{"formula": "rearranged OH-terminated amorphous SiO2 with 1.4 OH/nm² replaced by Cl", "case": "1.45 nm² surface cell", "xc": "r²SCAN+rVV10", "remark": "from a provisional projection; one patch of a glass that a learned potential made", "mean ICOHP for Cl-Si pairs where the added Cl binds to 1 Si [eV]": -8.35, "avg. Cl-Si bond order from ICOBI, added Cl on 1 Si": 0.92}
{"formula": "a-InGaZnO4 (cooling rate 3 K/ps)", "case": "O atom (bonded to 2 In, 1 Ga and 1 Zn; 3.86 Å from the defect) at interstitial H (charge -1; as a hydroxyl; nearest metals Zn at 2.2 Å, In at 2.6 Å, Ga at 2.6 Å, In at 2.7 Å and In at 2.8 Å)", "xc": "LAK on r²SCAN geometries", "remark": "such values missed their lab check; a learned potential made the glass; metals trap two of the electrons, and in HSE06 such forms are almost never as stable as charge +1; includes a lasting rearrangement of the glass", "C_Q (e²qQ/h) of ¹⁷O [MHz]": -2.62}
{"formula": "half-cell reaction [WO2(OH)(H2O)3]⁺ + H⁺ + e⁻ → [WO(OH)2(H2O)3]⁺ in water", "xc": "ωB97M-V/C-PCM//B3LYP-D4 with no outer waters", "remark": "the same calculation in ωB97M-V/SMD missed its lab check", "standard reduction potential vs. SHE [V]": -0.17}
{"formula": "+2 charge state of the peroxide created when holes self-trap in amorphous 1:1:4 In-Ga-Zn oxide", "case": "mean across valence-band-edge sites, εF at the CBM, defect-free film as reference", "xc": "HSE", "remark": "a learned potential made the glass; not checked against measurements, and a related check on crystals missed", "charged-state formation energy (q = +2) [eV]": 3.43}